| formula | symmetry | theory | transverse speed of sound in a polycrystal [km/s] | elastic Debye temperature [K] |
|---|---|---|---|---|
| GaIn4Sb3Te3 | Pmm2 | PET-OMat-S (machine-learned potential) | 1.583 | 158.2 |